Sn2Si2Ge3C (Cmm2, no. 35) | PET-MAD-S 1.6 (machine-learned potential) | incompressibility 80 GPa